First-principles data

## cubic indium monophosphide (InP) (space group F-43m), under [100] uniaxial tensile stress
r²SCAN results
E$_{strain}$ at tensile strain ε = 30%: 468.7 meV per atom
E$_{strain}$ at tensile strain ε = 32.5%: 539.0 meV per atom
E$_{strain}$ at tensile strain ε = 35%: 609.9 meV per atom
E$_{strain}$ at tensile strain ε = 37.5%: 679.4 meV per atom
E$_{strain}$ at tensile strain ε = 40%: 744.8 meV per atom

## gallium monoarsenide (GaAs) (space group F-43m), ordered alloy formed by replacing 1 out of every 4 As atoms with Sb, P-43m Ga$_{4}$As$_{3}$Sb cell, zero net charge, [111] tensile loading, transverse and shear stresses relaxed
r²SCAN results
E$_{strain}$ at tensile strain ε = 15%: 165.9 meV per atom
E$_{strain}$ at tensile strain ε = 16.2%: 187.3 meV per atom
E$_{strain}$ at tensile strain ε = 17.5%: 208.1 meV per atom

## hexagonal moly disulfide (MoS$_{2}$) (space group P6$_{3}$/mmc), 2H polytype, [2-1-10] uniaxial tension, all other stress components zero
r²SCAN+rVV10 results
E$_{strain}$ at tensile strain ε = 1%: 1.2 meV per atom
E$_{strain}$ at tensile strain ε = 2.5%: 7.0 meV per atom
E$_{strain}$ at tensile strain ε = 5%: 26.2 meV per atom
E$_{strain}$ at tensile strain ε = 7.5%: 54.9 meV per atom
E$_{strain}$ at tensile strain ε = 10%: 90.8 meV per atom
E$_{strain}$ at tensile strain ε = 12.5%: 131.8 meV per atom

## trigonal silicon(IV) oxide (SiO$_{2}$) (space group P3$_{1}$21), α-quartz type, under purely uniaxial tensile stress along [2-1-13]
r²SCAN results
remark: the indices depend on the axes' setting, which may be turned 180° about c from the usual one
E$_{strain}$ at tensile strain ε = 17.5%: 145.6 meV per atom
E$_{strain}$ at tensile strain ε = 20%: 198.5 meV per atom
E$_{strain}$ at tensile strain ε = 22.5%: 259.3 meV per atom
E$_{strain}$ at tensile strain ε = 25%: 327.3 meV per atom
E$_{strain}$ at tensile strain ε = 27.5%: 401.5 meV per atom
E$_{strain}$ at tensile strain ε = 30%: 480.8 meV per atom